Calculated properties

SrBiO3 (P21/c, #14) | r2SCAN | formation energy per atom -2.00 eV atom⁻¹
Mg2VRh4Al (Fd-3m, #227) | PBEsol | formation energy per atom -0.61 eV atom⁻¹
Sc2ZrN (P63/mmc, #194) | r2SCAN | formation energy per atom -1.03 eV atom⁻¹
RaHfTe3 (Pnma, #62) | r²SCAN+rVV10 | formation energy per atom -1.34 eV atom⁻¹